At the r2SCAN meta-GGA level, CaMg2P2 (space group P-3m1, No. 164) shows a Mg–P nearest-neighbor distance of 2.56 Å and a Ca–P nearest-neighbor distance of 3.01 Å. At the r2SCAN meta-GGA level, BaAl4As2O12 (space group I4/m, No. 87) (remark: without LO-TO splitting) shows a highest Γ-point phonon frequency of 852 1/cm.